Simulation summary

[r²SCANh] LuSBr (R3̄m, #166): volume per atom = 28 Å³ per atom
[DFT-PBE] Nb₅Ba₂O₉ (P4/mmm, #123): density ρ = 6.76 g cm⁻³, E_hull (compound itself excluded from the hull) = -10 meV per atom, cohesion energy = 6.74 eV per atom, N(EF) = 0.17 per eV per atom
[DFT (r2SCAN)] CaSi₆ (Cmcm, #63): magnetization M = 0.0 μB per atom
[hybrid DFT (HSE06)] SnTiLi₂O₅ (P4/nmm, #129): volume per atom = 12 Å³ per atom